α-cristobalite SiO₂(101) slab bearing 4.9 single silanols (≡Si-OH) per square nanometer of surface, band of the O-H stretch of hydrogen-bonded OH bonded to Ge (the higher in wavenumber of 2 such; one mode per cell) at the reacting site before the step Ge-O-H* + Hf(NMe2)4 → Ge-O-Hf(NMe2)3* + HNMe2 (earlier: GeCl4 binds at O-H and loses Cl as HCl, then H2O replaces the grafted group's Cl with OH, releasing HCl (three times)), cell area 1.6 nm²
functional: r²SCAN+rVV10
remark: not checked against measurements
infrared intensity (per cell, field normal to the surface): 100 km/mol